Calculated properties

Task: estimate the r2SCAN result for a Mo atom occupying a Hf lattice site in monoclinic HfO2 (most stable geometry for each charge state) (remark: the supercell may bias an open shell's anisotropy; not checked against measurements).
Answer: strain derivative of the formation energy in charge state 0 under tensile biaxial strain in the (001) plane 34 meV/% and strain coefficient of the formation energy for uniaxial stress along [100], tension positive, charge state q = 0 6 meV/%

Task: estimate the r2SCAN result for a N atom occupying an O lattice site adjacent to an Al atom occupying a Ga lattice site in ZnGaInO4 (space group P2/m, #10) (cation-ordered structure, lowest-energy configuration for each charge state) (remark: the supercell may bias an open shell's anisotropy; not checked against measurements).
Answer: slope of defect formation energy vs. (001) biaxial tensile strain, charge state +2, Fermi level at VBM 115 meV/% and first derivative of the defect formation energy with respect to tensile strain, [100] uniaxial stress, q = +2, Fermi level pinned at the top of the valence band -24 meV/%

Task: estimate the r2SCAN result for Os on Zr's site in monoclinic ZrO2 (space group P21/c) (in its lowest form at each charge) (remark: the supercell may bias an open shell's anisotropy; not checked against measurements).
Answer: slope of defect formation energy vs. (001) biaxial tensile strain, charge state -1, Fermi level at VBM 25 meV/% and first derivative of the defect formation energy with respect to tensile strain, [100] uniaxial stress, q = -1, Fermi level pinned at the top of the valence band -50 meV/%

Q: What does HSE06 give for a Fe atom occupying a Ga lattice site in beta-Ga2O3 (most stable geometry for each charge state) (remark: the supercell may bias an open shell's anisotropy; not checked against measurements)?
A: The strain derivative of the formation energy in charge state 0 under tensile biaxial strain in the (001) plane is -29 meV/% and the strain coefficient of the formation energy for uniaxial stress along [100], tension positive, charge state q = 0 is -8 meV/%.

Q: What does HSE06 give for a vacancy on the O sublattice in α-Al2O3 (most stable geometry for each charge state) (remark: the supercell may bias an open shell's anisotropy; not checked against measurements)?
A: The slope of defect formation energy vs. (001) biaxial tensile strain, charge state +1, Fermi level at VBM is 60 meV/%, the rate of change of the formation energy with uniaxial-stress tensile strain along [100], q = +1, Fermi energy at the valence band edge, lowest value over orientations is 9 meV/% and the max. dE_f/dε over orientations (uniaxial stress ∥ [100], tensile ε > 0, q = +1, E_F = E_VBM) is 27 meV/%.

Q: What does HSE06 give for Fe on Si's site in α-quartz SiO2 (space group P3221) (in its lowest form at each charge) (remark: the supercell may bias an open shell's anisotropy; not checked against measurements)?
A: The strain derivative of the formation energy in charge state 0 under tensile biaxial strain in the (001) plane is -13 meV/%, the strain sensitivity of the defect formation energy under [100] uniaxial tensile stress, signed minimum over orientations (q = 0) is -14 meV/% and the maximum ∂E_form/∂ε over orientations, uniaxial tension along [100] with lateral relaxation, charge state 0 is 9 meV/%.